First-principles data

Within PBEsol on r2SCAN geometries, Mo-site P in amorphous Mo2C (averaged over the different sites) (remark: not checked against measurements; a learned potential made the glass; some hops differ from the host atom's; sites were chosen for an easy hop of the host's atom) is found to have a binding energy to a neighboring Mo vacancy (positive = attractive) of -0.07 eV.